Computed values

1. Nb3Ga4 (Immm): r²SCAN mass per unit volume 8.085 g/cm^3, average nearest-neighbor distance 2.511 angstrom, lattice parameter a 3.435 angstrom, unit cell dimension b 3.887 angstrom, unit-cell parameter c 17.16 angstrom, Ga-site bond distance averaged over the first neighbor shell 2.384 angstrom
2. Sc-Ti-Cd compound Sc$_{4}$TiCd$_{5}$ (P4/mmm): r²SCAN mass per unit volume 6.176 g/cm^3, average nearest-neighbor distance 3.011 angstrom, lattice parameter a 3.521 angstrom, unit-cell parameter c 17.13 angstrom, mean Ti-site bond distance (CN = 8) 2.946 angstrom